DFT results

When Cd<sub>3</sub>GaN [Pm-3m] is calculated with GGA-PBE, the Poisson's ratio (Voigt–Reuss–Hill average) is 0.408, the polycrystalline longitudinal sound velocity is 3.341 km/s, the S-wave velocity of the polycrystalline material is 1.316 km/s and the θ<sub>D</sub> from elastic constants is 163.2 K.
We ran PBE+D3 on LaBi3 [Pm-3m] and found that its Poisson's ratio (Voigt–Reuss–Hill average) is 0.418.